Formula	Space group	Theory	Remark	Energy of mixing from Ca4Sb2O and Ca4Bi2O in the I4/mmm structure [meV/atom]
Bi1 Ca4 O1 Sb1	Cmcm, orthorhombic	rSCAN	doubtful: it includes the strain energy of another functional's geometry	1.195